Computed values

r2SCAN meta-GGA gives the Σ5 (310)[001] symmetric tilt coincidence-site-lattice boundary in CsCl-type NiAl with Mn occupying the Al site (segregation site: most open Al, boundary area per solute atom = 0.78 nm²) (remark: not checked against measurements) an E_seg vs. substitutional solute in bulk NiAl (E_seg < 0: segregation favored) of -0.14 eV.